DFT results

Ibam SiS2(100) on P-6c2 BaTiSi3O9(11-20) by r²SCAN+rVV10 => separation work 0.142 J/m^2, d_min (film–substrate) 2.43 angstrom, interface dipole barrier -1.08 eV